| compound | case | theory | remark | result |
|---|---|---|---|---|
| gas-phase dissociative electron attachment e⁻ + AsH(OMe) → AsH⁻ + OCH3 | - | ωB97M-V//ωB97X-D3(BJ) | not checked against measurements | 0 K thermochemical threshold energy 1.71 eV |
| Si(110) slab with H atoms on the remaining surface sites | band of the bend of H bonded to two Si (one mode per cell) at the reacting site after the step SiH2Cl* → SiH* + HCl(g) (at two bonded surface atoms (Ge-SiH2Cl and Ge-H)), A_cell = 1.3 nm² | r2SCAN+rVV10 | the product may have lower forms | band position (harmonic approximation) 679 1/cm; harmonic frequency ω of the deuterated analog (D for H) 489 1/cm |
| rock-salt GaN co-doped with 12.5 at.% Mg and 12.5 at.% Hf (cation basis) | fully relaxed Ga36Mg6Hf6N48 supercell, one special quasi-random structure | r2SCAN+rVV10 | - | Bader charge of Ga (average) 1.73 e; Bader charge of Hf (average) 2.43 e; Bader charge of Mg (average) 1.72 e; Bader charge of N (average) -1.81 e |
| ZB GaAs | vacancy on the Ga sublattice (V_Ga), lowest-energy configuration for each charge state | DD-r2SCAN | - | one third of the trace of the isotropic elastic dipole tensor, Tr(P)/3, in the -3 charge state with the Fermi energy at the valence-band edge (positive if the defect expands the lattice) -5.8 eV |